1. hcp Al: optB88-vdW DOS near E$_{F}$ (about ±0.4 eV) 0.397 states/eV per atom
2. IrRh3 (space group I4/mmm): vdW-DF-cx DOS near E$_{F}$ (about ±0.4 eV) 1.229 states/eV per atom
3. V2NiAu (space group P4/mmm), neutral Au vacancy, 32-atom cell: SG4 DOS near E$_{F}$ (about ±0.4 eV) 1.100 states/eV per atom
4. gamma-TiAl (space group P4/mmm), Y substituting for Ti, 1 in 16: v2-sregTM DOS near E$_{F}$ (about ±0.4 eV) 0.879 states/eV per atom
5. Sr2Ti2AsSbOF2 (space group I4mm): r2SCAN-L DOS near E$_{F}$ (about ±0.4 eV) 0.376 states/eV per atom
6. Pd4Ga3Ge (space group R3), Li substituting for Ga, 1 in 12: DFT-r2SCAN DOS near E$_{F}$ (about ±0.4 eV) 0.187 states/eV per atom
7. Hf5TaW2C8 (space group P2/m): DFT-PBEsol DOS near E$_{F}$ (about ±0.4 eV) 0.261 states/eV per atom, ΔE$_{mix}$ vs. R-3m Ta$_{3}$WC$_{4}$ and R-3m Hf$_{3}$WC$_{4}$ -22.52 meV/atom
8. L12 TiAl$_{3}$, Cr atom occupying a Ti lattice site (CrTi), substitution level 1/8: HISS DOS near E$_{F}$ (about ±0.4 eV) 0.353 states/eV per atom, spin polarization around the Fermi energy -2.46 %, net spin magnetisation per cell 4.525 μ_B, largest on-site spin moment 3.815 μ_B
9. SnSbAs$_{2}$ (space group R3m), Bi atom occupying a Sn lattice site (BiSn), 25% Bi doping: rVV10 DOS near E$_{F}$ (about ±0.4 eV) 0.418 states/eV per atom
10. Ti$_{2}$TaNbC$_{2}$ (space group P3m1), Hf atom occupying a Ta lattice site (HfTa) (site 1 of 2), 25% Hf doping: r2SCAN+D3(BJ)+SOC DOS near E$_{F}$ (about ±0.4 eV) 0.692 states/eV per atom
11. TiN, Ga atom occupying a Ti lattice site (GaTi), substitution level 1/16: DFT-PBEsol DOS near E$_{F}$ (about ±0.4 eV) 0.371 states/eV per atom
12. NbRhPtPd (space group I-4m2), neutral antisite Nb on the Pd sublattice (NbPd), 32-atom supercell: mTASK DOS near E$_{F}$ (about ±0.4 eV) 0.518 states/eV per atom
13. YRh$_{2}$Sn (space group P6$_{3}$/mmc): r2SCAN+SOC DOS near E$_{F}$ (about ±0.4 eV) 0.709 states/eV per atom
14. LiNi$_{2}$Si (space group Fm-3m): r2SCAN+SOC DOS near E$_{F}$ (about ±0.4 eV) 0.538 states/eV per atom
15. Hf$_{10}$Ga$_{6}$C (space group P-31m): MS-B86bl DOS near E$_{F}$ (about ±0.4 eV) 0.665 states/eV per atom
16. NbAsTe (space group C2/m), W substituting for Nb, 1 in 10: SCAN+rVV10 DOS near E$_{F}$ (about ±0.4 eV) 0.598 states/eV per atom
17. Mn13Fe3 (space group Amm2), Zn substituting for Fe (next to 2 Fe and 10 Mn), 1 in 6: DFT-HSE06 (remark: doubtful: it relaxed to a cell whose proportions differ from the given one's by over 8%) DOS near E$_{F}$ (about ±0.4 eV) 0.445 states/eV per atom, spin polarization around the Fermi energy -43.31 %, net spin magnetisation per cell 123.5 μ_B, largest on-site spin moment 4.353 μ_B
18. Ag$_{2}$CuNTe$_{4}$ (space group P-42$_{1}$m): DFT (LDA) DOS near E$_{F}$ (about ±0.4 eV) 0.491 states/eV per atom
19. V4InAlC2 (space group P-6m2), Ga substituting for In, 1 in 4: MS-PBEl DOS near E$_{F}$ (about ±0.4 eV) 0.594 states/eV per atom
20. CeNi$_{9}$Si$_{2}$ (space group I4$_{1}$/amd), neutral vacant Ni site (VNi) (12-fold site), 24-atom supercell: DFT-PBEsol DOS near E$_{F}$ (about ±0.4 eV) 1.223 states/eV per atom
21. TiMoCN (space group P-3m1), neutral vacant Ti site (VTi) (next to 6 C), 32-atom supercell: DFT-HSE06 DOS near E$_{F}$ (about ±0.4 eV) 0.209 states/eV per atom
22. TiTa$_{2}$WN$_{4}$ (space group P3m1): DFT (LDA) DOS near E$_{F}$ (about ±0.4 eV) 0.257 states/eV per atom
23. Hf5ZrC4N2 (space group P3m1), neutral C vacancy (site 3 of 4), 48-atom cell: r2SCAN+SOC DOS near E$_{F}$ (about ±0.4 eV) 0.201 states/eV per atom
24. A15 Ta$_{3}$Au, Re atom occupying an Au lattice site (ReAu), substitution level 1/8: DFT-r2SCAN DOS near E$_{F}$ (about ±0.4 eV) 0.960 states/eV per atom